Task: estimate the a collision-limit estimate on r²SCAN-D4//PBE0-D3(BJ) result for the gas-phase reaction Sr(OiPr)2 → Sr(OiPr) + OiPr (remark: not checked against measurements).
Answer: log10 of the upper limit to the high-pressure-limit rate constant (s⁻¹) at 200 °C -22.2, log10 of the upper limit to the high-pressure-limit rate constant (s⁻¹) at 300 °C -15.1 and log10 of the upper limit to the high-pressure-limit rate constant (s⁻¹) at 400 °C -10.1

Q: What does ωB97M(2)//PBE0-D3(BJ) give for the gas-phase reaction YCp3(AsH3) → YCp3 + AsH3 (remark: not checked against measurements)?
A: The bond-breaking enthalpy at 298 K is 41.4 kJ mol⁻¹.

Task: estimate the rev-vdW-DF2 result for Mn substituting for one Mo atom 0.7 Å beneath the stepped Mo(321) surface (remark: this method missed its lab check on pure metals; reference state: its moment differs between functionals, so its structure may too).
Answer: impurity segregation energy, E(this site) − E(same site type 4.0 Å deep) -0.41 eV

Task: estimate the r²SCAN+rVV10 result for tetrakis(ethylmethylamido)hafnium adsorbed on a full inhibitor layer of acetylacetone (enol) (bound by Hacac → C5H7O2* + ½ H2; 2.7 per nm²) on clean Cu(111) surface (1.48 nm² cell) (remark: the inhibitors move aside, over an unknown barrier).
Answer: shortest Hf–O distance between the molecule and an inhibitor (Hf in the molecule, O in the inhibitor) 2.27 angstrom, precursor Hf height above the top non-hydrogen atom of the undisturbed layer 1.8 angstrom and net Bader charge of the adsorbed molecule 0.00 e